First-principles data

According to r2SCAN, the (113) surface of Mn3Fe3Ga2 [P-4m2] has a vacuum work function of 4.44 eV.

According to r2SCAN+rVV10, Sc$_{5}$NS$_{4}$ [Immm] has a bulk modulus B of 120 GPa.

At the r2SCAN level, Tb$_{2}$NiRh$_{2}$ [Cmce] shows a bulk modulus B of 124 GPa.

At the PBEsol level, the (1 1 0) facet of Nb$_{3}$Ga [P4$_{2}$/n] shows a vacuum work function of 4.12 eV.

At the r2SCAN level, Rb$_{2}$ZnTe$_{2}$ [Ibam] shows a G of 8 GPa and a Young's modulus E of 21 GPa.

At the r2SCAN+rVV10, against HSE06's band edges level, Cl$_{\mathrm{i}}$ in Ag$_{2}$CdGeTe$_{3}$Se [Cm] shows a donor level below the CBM of 0.36 eV, an E$_{A}$ − E$_{V}$ of 0.27 eV and a deepest defect level measured from the nearest band edge of 0.27 eV.

According to HSE06, GaGeO3 [P-31m] has a theoretical smallest valence-to-conduction band separation at the same k-point of 4.03 eV.

At the the study of doping limits (r2SCAN, against HSE06's band edges) level, SrZrTeO$_{6}$ [P312] shows a VBM-referenced Fermi energy at the hole-doping limit of 2.31 eV.

According to HSE06, LuAl(BO3)2 [R-3] has a theoretical VBM–CBM gap of 7.78 eV.

At the r2SCAN level, MnFeGa [P6$_{3}$/mmc] (elements: metals) shows a minimum site-exchange energy of two unlike atoms of 0.08 eV.

At the r2SCAN level, CaCu4P2 [P42/mnm] shows a formation enthalpy of -0.52 eV atom⁻¹.

At the r2SCAN+U level, Ho$_{8}$Cr$_{7}$O$_{28}$(SO$_{4}$) [I222] shows a formation enthalpy of -2.82 eV atom⁻¹.

According to r2SCAN, michenerite (BiPdTe) has a volume per atom of 25.3 Å^3/atom.

At the G0W0 from r2SCAN level, Sr$_{3}$TiO$_{5}$ [I4/mcm] shows a theoretical G0W0 band gap of 5.45 eV.

According to r2SCAN, a dilute V solute in Ta [Im-3m] has a heat of solution of vanadium on the tantalum sublattice of 0.14 eV, a ΔH$_{sol}$(V on Ta site) at saturation of 0.34 eV and a volume change per V atom substituting for Ta of -3.3 Å^3.

According to HSE06, ZnMoO$_{4}$ (zinc molybdate) [P$\bar{1}$] has a net spin moment of 0.00 μB/atom.

According to r2SCAN, the (0 0 1) facet of KNaPrNbO$_{5}$ [P4/nmm] (remark: 4f levels left out) has an IP of 4.34 eV.

At the r2SCAN+U level, Cr$_{2}$SnTeO$_{8}$ [Cmmm] shows a net spin moment of 0.00 μB/atom.

At the PBEsol level, the (1 1 0) facet of B20 nickel monosilicide (treated as non-magnetic) shows an E$_{surf}$ of 1.24 J m⁻².

At the r2SCAN+rVV10 level, La3Pd2Cu3 [P-62m] shows a formation enthalpy of -0.39 eV atom⁻¹.

At the r2SCAN+rVV10 level, CsBa$_{2}$As$_{5}$ [Cmc2$_{1}$] shows a bulk modulus B of 34 GPa.

At the an optimally tuned hybrid (PBE-based) level, AsSe$_{2}$ [C2] shows a tuned amount of Fock exchange in the short range of 27.2 % and a spatial spread of the Wannier orbital on which the hybrid functional is tuned of 2.42 Å².

According to r2SCAN, Pd$_{8}$Si$_{2}$P [C2/m] has a volume per atom of 14.3 Å^3/atom.

According to r2SCAN, NaZn$_{4}$As$_{3}$ [R$\bar{3}$m] has a formation enthalpy of -0.36 eV atom⁻¹.